First-principles data

| Crystal | Symmetry | Case | Theory | Remark | Result |
|---|---|---|---|---|---|
| amorphous In-Ga-Zn oxide (In:Ga:Zn = 2:1:3) | - | O atom (bonded to 2 In, 1 Ga and 1 Zn; 3.30 Å from the defect) at an O vacancy (charge 0; the missing O was bonded to 2 In, 1 Ga and 1 Zn; nearest metals In at 1.9 Å, In at 2.2 Å, Ga at 2.4 Å, Zn at 3.0 Å and Zn at 3.4 Å) | LAK on r²SCAN geometries | such values missed their lab check; a learned potential made the glass; includes a lasting rearrangement of the glass | quadrupole coupling C_Q of ¹⁷O 0.97 MHz |
| Zn and Zr co-doped wurtzite Al0.75Sc0.25N (4.17% and 4.17% of cation sites, respectively) | - | cell and ions relaxed to zero stress, single Al32Sc12Zr2Zn2N48 SQS cell | GGA-PBEsol | the same calculation in r2SCAN+rVV10 missed its lab check | electromechanical coupling kt² 20.1 % |
| reaction Ru(CH2CHCHCH2)(PhEt)* → Ru(CH2CHCHCH2)* + PhEt* on Ru(0001) precovered with 7.5 NH per nm² | - | 1.59 nm² cell, PhEt: ethylbenzene | harmonic transition-state theory on r²SCAN+rVV10//rev-vdW-DF2 | the same calculation in rev-vdW-DF2 missed its lab check on clean surfaces' barriers; the saddle is mainly another motion than the bond's breaking; may be too fast, as any rise to the separated fragments isn't counted | log10 of the forward rate constant in s⁻¹ (200 °C) 9.6; log10 of the forward rate constant in s⁻¹ (300 °C) 10.3; log10 of the forward rate constant in s⁻¹ (400 °C) 10.8; log10 of the reaction probability per collision from the gas (300 °C, if the layer doesn't block it) 0.0 |
| dissociative attachment process e + HfF2Cl2 → Cl⁻ + HfF2Cl in the gas phase | - | - | PBE0-D3(BJ)//ωB97X-D3(BJ) | not checked against measurements | thermochemical threshold energy at 0 K 1.69 eV |
| cubic ZrN (zirconium(III) nitride) | No. 225 | free-standing [111] nanowire (d = 0.62 nm), 20 atoms per unit cell, composition Zr10N10, T = 300 K, transport along the wire axis | PBEsol on rescaled r²SCAN geometries | not checked against measurements | ballistic conductance (Fermi level shifted by -0.2 eV) 0.575 G₀; ballistic conductance (Fermi level shifted by -0.1 eV) 0.967 G₀; ballistic conductance (Fermi level shifted by +0.1 eV) 1.35 G₀; ballistic conductance (Fermi level shifted by +0.2 eV) 1.44 G₀ |
| a-SiO2 | - | one Ne atom, at one cell's limiting aperture, a ring window of 9 Si and 9 O atoms, centered 2.22 Å from the closest atom of the undeformed glass, nearest contact Ne–O 2.41 Å | rev-vdW-DF2 on r²SCAN+rVV10 geometries | not checked against measurements; a learned potential made the glass | barrier to permeation (highest point of the easiest path through the glass, relative to the free gas) 0.46 eV; barrier to diffusion (highest point of the easiest path through the glass, relative to the lowest site) 0.53 eV |
| Al/Co-terminated CoAl(110) with adsorbed CoH(PF2) | - | - | rev-vdW-DF2 | some starts fell apart, so it may be short-lived | shortest bond from adsorbate Co to surface Al 2.26 Å; shortest bond from adsorbate Co to surface Co 2.52 Å; shortest bond from adsorbate P to surface Co 2.15 Å; shortest bond from adsorbate P to surface Al 2.64 Å; shortest bond from adsorbate H to surface Co 1.62 Å; Co-P bond length within the adsorbate 2.19 Å |
| the reaction Si2Cl6* → SiCl2SiCl3* + Cl* on Si-terminated IrSi(011) (axes b < a < c) | - | - | rev-vdW-DF2 | this method missed its lab check | activation barrier from the adsorbed reactant 0.68 eV; energy of the transition state relative to the gas-phase reactant 0.12 eV |